DFT results

When Ni₂PdF₈ (C2/m, No. 12) (at T = 600 K) is calculated with r2SCAN+U, the lattice thermal conductivity (a) is 2.3 W/(m K), the lattice thermal conductivity (b) is 3.1 W/(m K) and the lattice thermal conductivity (c) is 2.2 W/(m K). We ran r2SCAN on matlockite-type BaClF (P4/nmm) (at 300 K) and found that its lattice thermal conductivity (a) is 3.3 W/(m K), its lattice thermal conductivity (b) is 3.3 W/(m K) and its lattice thermal conductivity (c) is 2.2 W/(m K). We ran r2SCAN+rVV10 on MgMnIn₄Se₈ (R3m, No. 160) (at T = 300 K) and found that its lattice thermal conductivity is 2.9 W/(m K), its isotopically pure lattice thermal conductivity is 2.9 W/(m K), its lattice thermal conductivity in 100 nm grains is 1.5 W/(m K), its lattice thermal diffusivity is 1.9 mm²/s, its isochoric heat capacity is 1.55 MJ/(m³ K) and its heat capacity weighted anharmonic linewidth percent of frequency is 3.0. When CaCu₃Ti₄O₁₂ (Im3̄, No. 204) (at T = 600 K) is calculated with r2SCAN, the lattice thermal conductivity is 3.5 W/(m K), the isotopically pure lattice thermal conductivity is 3.8 W/(m K), the lattice thermal conductivity in 100 nm grains is 3.3 W/(m K), the lattice thermal diffusivity is 0.92 mm²/s, the isochoric heat capacity is 3.83 MJ/(m³ K) and the heat capacity weighted anharmonic linewidth percent of frequency is 7.4.